When Ni2Pd (space group P-3m1) is calculated with DFT-PBEsol, the lattice constant a is 2.598 Å, the lattice constant c is 6.158 Å, the density is 10.33 g/cm³, the mean distance to the nearest neighbour is 2.475 Å and the mean distance from Pd to its 12 nearest neighbours is 2.603 Å.

We ran r2SCAN+D3(BJ) on InAu3Cu3Ag (space group P-6m2) (1 + 1 superlattice) (remark: doubtful: the k-mesh, or the interpolation on it, may be too coarse) and found that its density of states within about 0.4 eV of the Fermi level is 0.249 states/eV per atom.

When Hf2TeSe (space group Pmc21) is calculated with DFT-PBEsol, the volume is 21.3 Å³ per atom.

When SnSi4C (space group Cm) is calculated with DFT-PBEsol, the density of states within about 0.4 eV of the Fermi level is 0.196 states/eV per atom.